| Crystal | Case | Functional | Remark | Δn_s in the atomic sphere relative to the same atom without the defect |
|---|---|---|---|---|
| amorphous InGaZnO4 of low density (5.53 g/cm³) | In atom (with a share of the trapped electrons; neighbours O at 2.15, 2.15, 2.27 and 2.45 Å; nearest metal In at 2.97 Å; 3.25 Å from the defect) at interstitial H (charge -1; as a hydroxyl; nearest metals Ga at 2.4 Å, In at 2.6 Å, In at 2.7 Å, Ga at 2.7 Å and Ga at 2.9 Å) | DFT (r2SCAN) | a learned potential made the glass; metals trap two of the electrons, and in HSE06 such forms are almost never as stable as charge +1 | 0.17 |